DFT results

r2SCAN meta-GGA gives Cu4GaLa2Si3 (space group P-4m2) a compression modulus of 108 GPa. r2SCAN meta-GGA gives O4Se3Yb4 (space group C2/m) a mean atoms-in-molecules (AIM) basin volume for Yb of 13.5 Å³, a mean atoms-in-molecules (AIM) basin volume for O of 13.5 Å³ and a mean atoms-in-molecules (AIM) basin volume for Se of 28.8 Å³. r2SCAN+SOC gives Tl3Cu3Ta2S8 (space group C2) a r²SCAN bandgap including SOC of 1.76 eV. r2SCAN meta-GGA gives Hf3NbZn8 (space group P3m1) a density of states at the Fermi level of 0.45 per eV per atom. r2SCAN meta-GGA gives BiIrMg4 (space group C2/c) a partial DOS of Ir 5d states at EF per eV and Ir atom of 0.50, a partial DOS of Bi 6s states at EF per eV and Bi atom of 0.021 and a partial DOS of Bi 6p states at EF per eV and Bi atom of 0.31. r2SCAN+SOC predicts that C18H16F4N2 (space group P-1) has an energy separation of the spin-split valence bands of 0.00 meV, an α (VB spin splitting) of 0.00 eV Å, a CB spin splitting of 0.00 meV and a spin-splitting coefficient αCB of 0.00 eV Å. r2SCAN+rVV10 gives AgBr6LiTc (space group P-31c) a hole effective mass mh* in the (001) plane of 2.5 m_0 and a hole effective mass along the c axis of 1.1 m_0. r2SCAN+rVV10 shifted to the HSE06 gap predicts that C8H8Br2 (space group P21/c) has a long-wavelength index of refraction of 1.82, an electronic dielectric constant of 3.32, a n at 589 nm of 1.87, an optical anisotropy Δn in the long-wavelength limit of 0.083, a 589 nm birefringence of 0.095 and an Abbe number (νd) of 24. r2SCAN meta-GGA predicts that CP2Pu2Ru2 (space group C2/m) has a centroid of the occupied C 2p PDOS (EF = 0) of -4.42 eV, a n(P 3p) per atom summed over filled states of 3.3 and a centroid of the occupied P 3p PDOS (EF = 0) of -4.34 eV. Measurements on OsS2 (Pa-3) find an optical gap of 2.0 eV (pyrite, polycrystal). HSE06 hybrid DFT predicts that pyrite-type OsS2 (space group Pa-3) has a calculated bandgap of 0.8 eV. r2SCAN+rVV10 predicts that C30H30HgN4 (space group P-1) has a conduction-band density-of-states effective mass of 2.4 m_0, a 300 K effective density of conduction-band states NC of 9.2e+19 cm⁻³, an energy offset of the second conduction band from the first of 0.32 eV, a mh* of 5.7 m_0, a valence-band density-of-states effective mass of 9.1 m_0 and a Nv at room temperature of 6.8e+20 cm⁻³. r2SCAN meta-GGA gives IrO4Ru (space group I4_1md) a wavelength of the dip in R(λ) of 500 nm and a reflectivity at the dip of 15 %. r2SCAN meta-GGA gives AlIrV6 (space group Amm2) a mean atoms-in-molecules (AIM) basin volume for V of 11.9 Å³, a mean atoms-in-molecules (AIM) basin volume for Ir of 23.5 Å³ and a mean atoms-in-molecules (AIM) basin volume for Al of 12.4 Å³. r2SCAN meta-GGA predicts that Co3NiSe4 (space group P-43m) has a largest spin magnetic moment in an atom-centered sphere of 2.11 Bohr magnetons. r2SCAN meta-GGA predicts that La2ScIn (space group P4/mmm) has an average QTAIM charge of La of 0.54 e, an average QTAIM charge of Sc of 0.80 e and an average QTAIM charge of In of -1.88 e. r2SCAN meta-GGA gives BiCa5Rh2 (space group I4/mcm) an EFG tensor eigenvalue Vzz for Rh of -2.99 ×10²¹ V/m², an EFG asymmetry (Rh) of 0.78, an EFG tensor eigenvalue Vzz for Bi of 3.26 ×10²¹ V/m², an EFG asymmetry (Bi) of 0.00, a magnitude of CQ(Bi) of 33.3 MHz and a frequency of the uppermost Bi NQR line of 5.55 MHz.